α-cristobalite SiO2(101) at a hydroxyl coverage of 4.9 nm⁻² (one OH per silanol Si), reaction O-Zr(MeCp)2(OMe)* + NH3 → O-Zr(MeCp)2(NH2)* + MeOH (co-reactant's ligand exchange; following O-H* + Zr(MeCp)2Me(OMe) → O-Zr(MeCp)2(OMe)* + CH4; the grafted Zr is bonded to one O of the surface), periodic cell with a 1.63 nm² cross section by HSE06-D3(BJ)//r²SCAN+rVV10 with a ωB97M-V cluster correction (remark: r2SCAN+rVV10 missed its lab check on barriers) => energy barrier relative to the adsorbed reactants 0.50 eV, transition-state energy relative to the separated reactants 0.08 eV, Eb,rev from an intermediate state 0.31 eV, overall activation energy (maximum energy increase from any state to any later state, including desorption) 1.21 eV
Ge(100)-(2×1) with one OH and one H per dimer, all OH on the same side of the dimer row, reaction O-H* + SiH(NMe2)3 → O-SiH(NMe2)2* + HNMe2 (first ligand exchange), 1.28 nm² slab cell by HSE06-D3(BJ)//r²SCAN+rVV10 (remark: r2SCAN+rVV10 missed its lab check on barriers) => activation barrier relative to the adsorbed state 0.71 eV, transition-state energy relative to the separated reactants -0.16 eV, reverse activation energy from the adsorbed products 1.05 eV, overall activation energy, largest rise from any state to a later one, with desorption included 0.71 eV